| crystal | case | theory | remark | electron effective mass [m_0] |
|---|---|---|---|---|
| HfZrSe4 | sheet | DFT-PBE | doubtful | 0.30 |